{"compound": "trigonal V3S2Te4", "space_group": "P3m1", "system": "AFM stacking of FM (11-20) layers", "method": "rev-vdW-DF2", "density [g/cm³]": 6.011, "mean distance to the nearest neighbour [Å]": 2.584}
{"compound": "monoclinic cesium indium arsenide CsInAs", "space_group": "C2/m", "method": "PBEsol", "density [g/cm³]": 5.152, "mean distance to the nearest neighbour [Å]": 2.977, "lattice constant a [Å]": 11.51, "lattice constant b [Å]": 4.422, "lattice constant c [Å]": 8.291, "β of the conventional cell [°]": 99.66}
{"compound": "Be2Si2BiAs3", "space_group": "C2", "method": "HSE06", "density [g/cm³]": 5.124, "mean distance to the nearest neighbour [Å]": 2.311, "lattice constant a [Å]": 12.22, "lattice constant b [Å]": 5.476, "lattice constant c [Å]": 5.494, "β of the conventional cell [°]": 116.4}
{"compound": "hexagonal manganese lead germanide Mn3PbGe2", "space_group": "P6/mmm", "method": "PBEsol", "density [g/cm³]": 9.071, "mean distance to the nearest neighbour [Å]": 2.503, "lattice constant a [Å]": 5.306, "lattice constant c [Å]": 3.884, "mean distance from the Pb site to its 6 nearest neighbours [Å]": 2.653}
{"compound": "cubic uranium silicide USi3", "space_group": "Pm-3m", "system": "(001) biaxial strain, ε = +1.5%", "method": "r2SCAN", "density [g/cm³]": 8.151, "mean distance to the nearest neighbour [Å]": 2.842, "shortest distance from U to its first shell of neighbours [Å]": 2.842, "longest distance from U to its first shell of neighbours [Å]": 2.876, "strain normal to the (001) plane [%]": -0.939, "lab value": "unstrained USi3 (Pm-3m): density = 8.3 g/cm³"}
{"compound": "trigonal magnesium titanium chloride MgTiCl6", "space_group": "P3", "method": "HSE06", "density [g/cm³]": 2.362, "mean distance to the nearest neighbour [Å]": 2.316, "lattice constant a [Å]": 6.309, "lattice constant c [Å]": 17.43}
{"compound": "tetragonal vanadium cobalt germanide VCoGe2", "space_group": "P4/nmm", "method": "r2SCAN", "density [g/cm³]": 7.879, "mean distance to the nearest neighbour [Å]": 2.465, "lattice constant a [Å]": 3.630, "lattice constant c [Å]": 8.161, "mean distance from the V site to its 12 nearest neighbours [Å]": 2.706}
{"compound": "tetragonal yttrium scandium gallium nitride Y3Sc2Ga2N7", "space_group": "I4/mmm", "method": "r2SCAN", "density [g/cm³]": 5.606, "mean distance to the nearest neighbour [Å]": 2.174, "lattice constant a [Å]": 3.322, "lattice constant c [Å]": 31.89, "mean distance from the Ga site to its 6 nearest neighbours [Å]": 2.288}
{"compound": "tetragonal cobalt ruthenium silicide Co4RuSi5", "space_group": "P4/m", "method": "PBEsol", "density [g/cm³]": 7.318, "mean distance to the nearest neighbour [Å]": 2.368, "lattice constant a [Å]": 6.266, "lattice constant c [Å]": 2.758, "mean distance from the Ru site to its 14 nearest neighbours [Å]": 2.612}
{"compound": "hexagonal scandium nickel boride ScNi3B2", "space_group": "P6/mmm", "method": "PBEsol", "density [g/cm³]": 6.586, "mean distance to the nearest neighbour [Å]": 2.186, "lattice constant a [Å]": 4.786, "lattice constant c [Å]": 3.084, "mean distance from the Ni site to its 4 nearest neighbours [Å]": 2.070}
{"compound": "Cu2ZnGeTe4", "space_group": "Ama2", "method": "r2SCAN", "density [g/cm³]": 5.860, "mean distance to the nearest neighbour [Å]": 2.569, "lattice constant a [Å]": 8.513, "lattice constant b [Å]": 8.562, "lattice constant c [Å]": 12.06, "lab value": "Cu2ZnGeTe4 (stannite, I-42m): density = 6.067 g/cm³ (300 K, X-ray)"}
{"compound": "trigonal bismuth vanadium fluoride BiV2F9", "space_group": "P321", "method": "r2SCAN", "density [g/cm³]": 4.785, "mean distance to the nearest neighbour [Å]": 1.971, "lattice constant a [Å]": 5.117, "lattice constant c [Å]": 7.376, "mean distance from the V site to its 6 nearest neighbours [Å]": 1.946}
{"compound": "monoclinic HfTaSiGe", "space_group": "P21/m", "method": "r2SCAN", "density [g/cm³]": 11.51, "mean distance to the nearest neighbour [Å]": 2.568, "lattice constant a [Å]": 5.142, "lattice constant b [Å]": 3.745, "lattice constant c [Å]": 7.323, "β of the conventional cell [°]": 109.6}
{"compound": "tetragonal copper mercury aluminum selenide CuHg2AlSe4", "space_group": "I-42m", "method": "r2SCAN", "density [g/cm³]": 6.610, "mean distance to the nearest neighbour [Å]": 2.483, "lattice constant a [Å]": 5.832, "lattice constant c [Å]": 11.93, "mean distance from the Cu site to its 4 nearest neighbours [Å]": 2.438}
{"compound": "Br", "space_group": "Immm", "method": "rVV10", "density [g/cm³]": 4.433, "mean distance to the nearest neighbour [Å]": 2.685, "lattice constant a [Å]": 2.685, "lattice constant b [Å]": 3.221, "lattice constant c [Å]": 6.922, "shortest distance from Br to another atom [Å]": 2.685, "lab value": "Br2 (solid, Cmce): density = 4.05 g/cm³"}
{"compound": "monoclinic molybdenum titanium tin selenide MoTiSn2Se8", "space_group": "C2/m", "method": "r2SCAN", "density [g/cm³]": 5.506, "mean distance to the nearest neighbour [Å]": 2.587, "lattice constant a [Å]": 13.00, "lattice constant b [Å]": 7.886, "lattice constant c [Å]": 7.067, "β of the conventional cell [°]": 122.5}
{"compound": "tetragonal nickel magnesium arsenide Ni5MgAs", "space_group": "P4/mmm", "method": "r2SCAN", "density [g/cm³]": 7.572, "mean distance to the nearest neighbour [Å]": 2.387, "lattice constant a [Å]": 3.634, "lattice constant c [Å]": 6.522, "mean distance from the Mg site to its 12 nearest neighbours [Å]": 2.575}
{"compound": "tetragonal hafnium niobium oxide HfNbO4", "space_group": "I-4m2", "method": "r2SCAN", "density [g/cm³]": 6.859, "mean distance to the nearest neighbour [Å]": 2.041, "lattice constant a [Å]": 3.969, "lattice constant c [Å]": 10.31, "mean distance from the Nb site to its 6 nearest neighbours [Å]": 2.052}
{"compound": "monoclinic AlNi2Cu5 intermetallic", "space_group": "C2/m", "method": "r2SCAN", "density [g/cm³]": 8.401, "mean distance to the nearest neighbour [Å]": 2.488, "lattice constant a [Å]": 8.110, "lattice constant b [Å]": 3.542, "lattice constant c [Å]": 7.070, "β of the conventional cell [°]": 115.9}
{"compound": "tetragonal Zn2GePbP4", "space_group": "I-4", "method": "r2SCAN", "density [g/cm³]": 5.089, "mean distance to the nearest neighbour [Å]": 2.385, "lattice constant a [Å]": 5.585, "lattice constant c [Å]": 11.18, "mean distance from the Pb site to its 4 nearest neighbours [Å]": 2.594}
{"compound": "cubic ruthenium arsenide Ru3As", "space_group": "Pm-3n", "method": "PBEsol", "density [g/cm³]": 11.21, "mean distance to the nearest neighbour [Å]": 2.481, "lattice constant a [Å]": 4.820, "mean distance from the Ru site to its 14 nearest neighbours [Å]": 2.801}
{"compound": "rhombohedral iron bromide FeBr3", "space_group": "R-3", "method": "r2SCAN+rVV10", "remark": "not the ground state", "density [g/cm³]": 4.495, "mean distance to the nearest neighbour [Å]": 2.541, "lattice constant a [Å]": 6.404, "lattice constant c [Å]": 18.45, "mean distance from the Br site to its 2 nearest neighbours [Å]": 2.541, "lab value": "density = 4.5 g/cm³ (hexagonal), a = 6.42, c = 18.4 Å (α-TiCl3 type, X-ray diffraction)"}
{"compound": "SiH2ClI", "space_group": "Pna21", "method": "HSE06+D3", "density [g/cm³]": 2.429, "mean distance to the nearest neighbour [Å]": 1.780, "lattice constant a [Å]": 9.258, "lattice constant b [Å]": 4.589, "lattice constant c [Å]": 24.78, "mean distance from the Si site to its 2 nearest neighbours [Å]": 1.472}
{"compound": "monoclinic In2AlP2As", "space_group": "Cm", "method": "r2SCAN", "density [g/cm³]": 4.418, "mean distance to the nearest neighbour [Å]": 2.450, "lattice constant a [Å]": 13.65, "lattice constant b [Å]": 4.107, "lattice constant c [Å]": 5.826, "β of the conventional cell [°]": 115.1}
{"compound": "CdPtPd2", "space_group": "P4/mmm", "method": "r2SCAN", "density [g/cm³]": 13.57, "mean distance to the nearest neighbour [Å]": 2.800, "lattice constant a [Å]": 4.068, "lattice constant c [Å]": 3.847, "mean distance from the Cd site to its 12 nearest neighbours [Å]": 2.825}
{"compound": "triclinic C6H4ClBi3", "space_group": "P-1", "method": "rVV10", "density [g/cm³]": 5.115, "mean distance to the nearest neighbour [Å]": 1.441, "lattice constant a [Å]": 7.274, "lattice constant b [Å]": 8.272, "lattice constant c [Å]": 8.494, "mean distance from the Bi site to its first shell of neighbours [Å]": 2.350}
{"compound": "MnGa2BiO8", "space_group": "Cmmm", "method": "r2SCAN", "density [g/cm³]": 6.905, "mean distance to the nearest neighbour [Å]": 1.923, "lattice constant a [Å]": 6.425, "lattice constant b [Å]": 6.477, "lattice constant c [Å]": 6.141, "mean distance from the Bi site to its 6 nearest neighbours [Å]": 2.095}
{"compound": "trigonal Fe5In intermetallic", "space_group": "P-3m1", "method": "PBEsol", "density [g/cm³]": 8.734, "mean distance to the nearest neighbour [Å]": 2.420, "lattice constant a [Å]": 4.088, "lattice constant c [Å]": 5.175, "mean distance from the In site to its 14 nearest neighbours [Å]": 2.737}
{"compound": "monoclinic Fe3Mn2Pt4Au3 intermetallic", "space_group": "P2/m", "method": "PBEsol", "density [g/cm³]": 15.79, "mean distance to the nearest neighbour [Å]": 2.663, "lattice constant a [Å]": 5.448, "lattice constant b [Å]": 3.890, "lattice constant c [Å]": 8.597, "β of the conventional cell [°]": 107.9}
{"compound": "monoclinic K3Rb3H4Cl2", "space_group": "C2", "method": "HSE06", "density [g/cm³]": 2.155, "mean distance to the nearest neighbour [Å]": 2.965, "lattice constant a [Å]": 7.518, "lattice constant b [Å]": 13.02, "lattice constant c [Å]": 7.515, "β of the conventional cell [°]": 109.9}
{"compound": "monoclinic Li4Hf2Se5S", "space_group": "Pm", "method": "PBEsol", "density [g/cm³]": 5.737, "mean distance to the nearest neighbour [Å]": 2.594, "lattice constant a [Å]": 6.679, "lattice constant b [Å]": 3.765, "lattice constant c [Å]": 9.347, "β of the conventional cell [°]": 91.40}
{"compound": "cubic calcium silicide CaSi2", "space_group": "P4332", "method": "r2SCAN", "density [g/cm³]": 2.489, "mean distance to the nearest neighbour [Å]": 2.605, "lattice constant a [Å]": 6.356, "mean distance from the Ca site to its 8 nearest neighbours [Å]": 3.179, "lab value": "CaSi2 (R-3m): density = 2.5 g/cm³ (298 K)"}